{"formula": "AgAu", "sg": "R-3m", "xc": "r2SCAN", "K0 [GPa]": 129}